Calculated properties

compound; symmetry; system; method; remark; result; experiment
hcp La; P63/mmc; (0001) surface, 15.2 Å film; DFT (PBE); doubtful: the average over energy may be far from the value at the Fermi level itself, and can even change the other way; density of states within about 0.2 eV of the Fermi level 2.521 states/eV per atom; -
Ti2Cu (1 0 0) surface; I4/mmm, No. 139; 5.8 Å thick film; DFT (r2SCAN); -; density of states within about 0.2 eV of the Fermi level 1.124 states/eV per atom; -
CoAgAs2 (11-20) surface; P-3m1, No. 164; 7.6 Å thick film; DFT-LDA; -; density of states within about 0.2 eV of the Fermi level 0.784 states/eV per atom; -
VPtNi (0 1 0) surface; Imm2, No. 44; 7.3 Å thick film; PW91; -; density of states within about 0.2 eV of the Fermi level 1.293 states/eV per atom; -
Ni; Fm-3m; -; WC; -; "density of states within about 0.2 eV of the Fermi level 1.611 states/eV per atom; mean Fermi velocity 2.921 10⁵ m/s; spin polarisation near the Fermi level -78.73 %; largest spin moment on one atom 0.661 μB"; ordered moment = 0.6 μB (fcc, for Ni, 0 K, neutron diffraction)
ThCr2Si2-type SrCo2P2; I4/mmm; (101) surface, 10.6 Å film; DFT (PBE); -; "density of states within about 0.2 eV of the Fermi level 0.643 states/eV per atom; largest spin moment on one atom 0.000 μB"; -
ordered Zr0.5Ti0.5Se2; P2/m, No. 10; 2D sheet, N = 3 layers; r2SCAN+SOC; doubtful; density of states within about 0.2 eV of the Fermi level 0.110 states/eV per atom; -
Fe2CoAu (1 1 0) surface; Pmmm, No. 47; 6.5 Å thick film; DFT (PBE); -; "density of states within about 0.2 eV of the Fermi level 0.985 states/eV per atom; largest spin moment on one atom 2.904 μB"; -
VWSi4 (0 1 0) surface; Cmmm, No. 65; 11.7 Å thick film; DFT (r2SCAN); -; density of states within about 0.2 eV of the Fermi level 0.537 states/eV per atom; -
Na2CdPb (1 1 0) surface; F-43m, No. 216; 10.6 Å thick film; DFT (PBE); doubtful; density of states within about 0.2 eV of the Fermi level 0.176 states/eV per atom; -
ZrB2; -; film, in (11-20) orientation,, ~8 Å thick, outermost Zr replaced by Hf; WC; -; density of states within about 0.2 eV of the Fermi level 0.441 states/eV per atom; -
NbWS2Se2; Cm, No. 8; 2D sheet, N = 2 layers; optB88-vdW; -; density of states within about 0.2 eV of the Fermi level 0.553 states/eV per atom; -
InAs; -; film, in (001) orientation,, ~14 Å thick, outermost As replaced by N; DFT-LDA; -; density of states within about 0.2 eV of the Fermi level 0.693 states/eV per atom; -
ZrN; -; film, in (10-10) orientation,, ≈11-Å-thick layer; DFT (PBEsol); -; density of states within about 0.2 eV of the Fermi level 0.372 states/eV per atom; -
NbNiAl2 (1 0 0) surface; I-4m2, No. 119; 3.8 Å thick film; DFT (PBEsol); doubtful; density of states within about 0.2 eV of the Fermi level 0.644 states/eV per atom; -
ordered TiSi0.5Ge0.5 (11-20) surface; P-6m2, No. 187; 3.5 Å thick film; DFT (PBEsol); doubtful; density of states within about 0.2 eV of the Fermi level 0.465 states/eV per atom; -
NbIrGe; Pnma; (001) surface, 3.7 Å film; DFT (PBE); -; density of states within about 0.2 eV of the Fermi level 0.784 states/eV per atom; -
LaAu; Pm-3m, No. 221; -; RPBE; -; "density of states within about 0.2 eV of the Fermi level 0.927 states/eV per atom; mean Fermi velocity 5.670 10⁵ m/s"; -
Si5C2Ge3; I-4m2; (100) surface, 7.1 Å film; DFT-LDA; -; density of states within about 0.2 eV of the Fermi level 0.223 states/eV per atom; -
Ta2RuCo; P4/mmm, No. 123; -; DFT (r2SCAN); not the ground state; "density of states within about 0.2 eV of the Fermi level 0.553 states/eV per atom; mean Fermi velocity 3.828 10⁵ m/s; spin polarisation near the Fermi level 12.51 %; largest spin moment on one atom 1.708 μB"; -
WMoGe2Si2; C2/m; -; DFT (PBEsol); -; density of states within about 0.2 eV of the Fermi level 0.138 states/eV per atom; -
VNbN2; Cmc21; (110) surface, 3.9 Å film; DFT (PBE); -; density of states within about 0.2 eV of the Fermi level 0.871 states/eV per atom; -
4H-Cu (0001) surface; -; 4.2 Å thick film; DFT (PBE); -; density of states within about 0.2 eV of the Fermi level 0.348 states/eV per atom; -
LiAg3Pd2H4 (0 1 0) surface; Amm2, No. 38; 6.9 Å thick film; DFT (PBE); -; density of states within about 0.2 eV of the Fermi level 0.154 states/eV per atom; -
CsCl-type TaW (1 1 0) surface; -; 4.6 Å thick film; DFT-LDA; -; density of states within about 0.2 eV of the Fermi level 1.324 states/eV per atom; -
TaZrCu; I4mm, No. 107; -; DFT (PBE); -; density of states within about 0.2 eV of the Fermi level 0.943 states/eV per atom; -
Ni2AlAs (0 1 0) surface; Pmc21, No. 26; 11.1 Å thick film; DFT (PBEsol); -; density of states within about 0.2 eV of the Fermi level 0.512 states/eV per atom; -
Mo2Ni3P (10-10) surface; P63/mmc, No. 194; 8.1 Å thick film; DFT-LDA; -; density of states within about 0.2 eV of the Fermi level 1.068 states/eV per atom; -
Zn3Ge (1 0 0) surface; I4/mmm, No. 139; 8.1 Å thick film; DFT (PBEsol); doubtful; density of states within about 0.2 eV of the Fermi level 0.373 states/eV per atom; -
tetragonal WSi2; I4/mmm; (110) surface, 4.6 Å film; DFT (PBEsol); -; density of states within about 0.2 eV of the Fermi level 0.785 states/eV per atom; -
PdNiGeSi (1 0 0) surface; Pmn21, No. 31; 5.2 Å thick film; DFT (PBE); -; density of states within about 0.2 eV of the Fermi level 0.421 states/eV per atom; -
rocksalt HfN; Fm-3m, No. 225; -; DFT (r2SCAN); -; "density of states within about 0.2 eV of the Fermi level 0.303 states/eV per atom; mean Fermi velocity 10.97 10⁵ m/s"; -